We ran r²SCAN+rVV10 on a wurtzite AlN(0001) thin-film capacitor with its top and bottom W(110) electrodes shorted together (10 cation planes thick, bcc W strained to fit the film, abrupt single-domain model, at the interface that the polarization points toward) (remark: not checked against measurements) and found that its density of atomic contacts across the interface between film-side Al and electrode-side W is 26.4 per nm², its shortest Al(film)–W(electrode) distance is 2.74 Å and its average Al(film)–W(electrode) bond length is 3.02 Å.